When a free-standing (001) film of 6 cation layers cut from antipolar orthorhombic (Pbca) ZrO2 (indexed on a 10.1 × 5.3 × 5.1 Å cell, bare, doped with 1 Al for Zr and 1 interstitial H per 53 Å² cell, dopants in the second cation layer) is calculated with LDA on r2SCAN+rVV10 geometries (remark: the same calculation in r2SCAN+rVV10 missed its lab check; includes a lasting rearrangement of the host; includes a lasting rearrangement of the host with the dopants in the middle; includes a rearrangement of a face with the dopants in the middle), the energy of segregation from the centre of the film (negative if exothermic) is -1.020 eV per Al.